Simulation summary

RbTlS2O8 (space group No. 155) by r2SCAN+rVV10 -> net magnetic moment μ 0.0 μB per atom
ZnCu2SiSeS3 (space group No. 8) by DFT-r2SCAN -> theoretical band gap E_g 1.4 eV
GaSiO3 (space group No. 162) by DFT-HSE06 -> theoretical band gap E_g 5.4 eV
chalcopyrite GaCuTe2 by DFT-r2SCAN -> clamped-ion permittivity ε_∞ computed with the r2SCAN functional 11.52; vs experimental value: electronic permittivity = 8 (chalcopyrite, from refractive index squared)
Ta3GaO9 (space group No. 51) by DFT-r2SCAN -> V/N 12 Å^3/atom
HfZrN2 (space group R-3m) by DFT-r2SCAN -> rms group velocity of electrons at the Fermi energy 9.47 10⁵ m/s, plasma frequency for light polarized along a 8.18 eV, plasma frequency along the b axis 8.18 eV, plasma frequency along the c axis 7.16 eV
Ti2GeO6 (space group No. 136) by DFT-r2SCAN -> V/N 10 Å^3/atom
YHS (space group P-6m2) by DFT-r2SCAN -> net magnetic moment μ 0.0 μB per atom